Computed values

gas-phase dissociative ionization e⁻ + EtNH2 → CH2NH2⁺ + CH3 + 2 e⁻, parent molecule: ethylamine | CCSD(T)//ωB97X-D3(BJ) | thermochemical threshold energy at 0 K 9.70 eV
the gas-phase dissociative ionization e⁻ + nPrCOOH → nPr⁺ (rearranged) + HOCO + 2 e⁻, parent molecule: butyric acid | CCSD(T)//ωB97X-D3(BJ) | thermochemical threshold energy at 0 K 11.31 eV
gas-phase dissociative electron attachment e⁻ + AlMe2(acac) → AlMe(acac)⁻ + CH3, acac: acetylacetonato | r²SCAN-D4//ωB97X-D3(BJ) (remark: not checked against measurements; a ground state's spin is unsure) | thermochemical threshold energy at 0 K 2.59 eV
the gas-phase dissociative ionization e⁻ + VO2Cl → VOCl⁺ + O + 2 e⁻ | B2GP-PLYP-D3(BJ)//ωB97X-D3(BJ) (remark: not checked against measurements) | thermochemical threshold energy at 0 K 14.69 eV
ionizing collision of an electron with a free IrOBr₂ molecule producing IrBr₂ + O⁺ + 2e | r²SCAN-D4//ωB97X-D3(BJ) (remark: not checked against measurements) | thermochemical threshold energy at 0 K 18.38 eV
the gas-phase dissociative ionization e⁻ + GeClI3 → GeI3 + Cl⁺ + 2 e⁻ | B2GP-PLYP-D3(BJ)//ωB97X-D3(BJ) (remark: not checked against measurements) | thermochemical threshold energy at 0 K 16.36 eV
gas-phase dissociative electron attachment e⁻ + SnH(OMe) → SnH + OCH3⁻ | r²SCAN-D4//ωB97X-D3(BJ) (remark: not checked against measurements) | thermochemical threshold energy at 0 K 1.74 eV
gas-phase dissociative electron attachment e⁻ + SnCp(OH) → SnCp + OH⁻ | r²SCAN-D4//ωB97X-D3(BJ) (remark: not checked against measurements) | thermochemical threshold energy at 0 K 2.36 eV
ion-pair production in the gas phase (e + Co(CO)₂(NO)(NH₃) → Co(CO)₂(NH₃)⁺ + NO⁻ + e) | r²SCAN-D4//ωB97X-D3(BJ) (remark: not checked against measurements) | thermochemical threshold energy at 0 K 8.62 eV
ion-pair production in the gas phase (e + Al(SH)₃ → Al(SH)₂⁺ + SH⁻ + e) | r²SCAN-D4//ωB97X-D3(BJ) (remark: not checked against measurements) | thermochemical threshold energy at 0 K 8.89 eV
electron-induced heterolytic cleavage RhCl(CO) → Rh(CO)⁺ + Cl⁻ in the gas phase | PBE0-D3(BJ)//ωB97X-D3(BJ) (remark: not checked against measurements; a ground state's spin is unsure) | thermochemical threshold energy at 0 K 7.68 eV
gas-phase dissociative ionization e⁻ + SbCl2(SMe) → SbCl2 + SMe⁺ + 2 e⁻ | r²SCAN-D4//ωB97X-D3(BJ) (remark: not checked against measurements) | thermochemical threshold energy at 0 K 11.54 eV
AsOCl⁻ + O dissociation channel of electron attachment to an isolated AsO₂Cl molecule | r²SCAN-D4//ωB97X-D3(BJ) (remark: not checked against measurements) | thermochemical threshold energy at 0 K 1.17 eV
ionizing collision of an electron with a free MoOFCl molecule producing MoOCl + F⁺ + 2e | B2GP-PLYP-D3(BJ)//ωB97X-D3(BJ) (remark: not checked against measurements) | thermochemical threshold energy at 0 K 23.00 eV
the gas-phase ion-pair formation e⁻ + MoOClBr → MoOCl⁺ + Br⁻ + e⁻ | r²SCAN-D4//ωB97X-D3(BJ) (remark: not checked against measurements) | thermochemical threshold energy at 0 K 8.90 eV
the gas-phase dissociative electron attachment e⁻ + MoOBr2 → MoBr2 + O⁻ | PBE0-D3(BJ)//ωB97X-D3(BJ) (remark: not checked against measurements) | thermochemical threshold energy at 0 K 5.05 eV
gas-phase ion-pair formation e⁻ + TeCl(OMe) → Te(OMe)⁺ + Cl⁻ + e⁻ | B2GP-PLYP-D3(BJ)//ωB97X-D3(BJ) (remark: not checked against measurements) | thermochemical threshold energy at 0 K 7.40 eV
gas-phase dissociative ionization e⁻ + ZnCl(dmp) → Zn(dmp)⁺ + Cl + 2 e⁻, dmp: 3-dimethylaminopropyl | PBE0-D3(BJ)//ωB97X-D3(BJ) (remark: not checked against measurements) | thermochemical threshold energy at 0 K 10.51 eV
dissociative ionization of gas-phase TaCl₅(PH₃) by electron impact to give TaCl₄(PH₃)⁺ + Cl + 2e⁻ | B2GP-PLYP-D3(BJ)//ωB97X-D3(BJ) (remark: not checked against measurements) | thermochemical threshold energy at 0 K 10.45 eV
Pt–H bond scission on electron attachment to gas-phase PtH giving Pt⁻ and neutral H | ωB97M-V//ωB97X-D3(BJ) (remark: not checked against measurements) | thermochemical threshold energy at 0 K 1.69 eV
the gas-phase dissociative electron attachment e⁻ + CHF2CHF → C2HF3 + H⁻, parent molecule: 1,2,2-trifluoroethyl radical | r²SCAN-D4//ωB97X-D3(BJ) (remark: not checked against measurements) | thermochemical threshold energy at 0 K 1.29 eV
the gas-phase ion-pair formation e⁻ + P(CF3) → P⁻ + CF3⁺ + e⁻ | ωB97M-V//ωB97X-D3(BJ) (remark: not checked against measurements) | thermochemical threshold energy at 0 K 10.86 eV
ionizing collision of an electron with a free HfO(OH) molecule producing Hf(OH) + O⁺ + 2e | PBE0-D3(BJ)//ωB97X-D3(BJ) (remark: not checked against measurements) | thermochemical threshold energy at 0 K 21.22 eV
dissociative ionization of gas-phase InCl₂(OSiH₃) by electron impact to give InCl(OSiH₃)⁺ + Cl + 2e⁻ | r²SCAN-D4//ωB97X-D3(BJ) (remark: not checked against measurements) | thermochemical threshold energy at 0 K 11.63 eV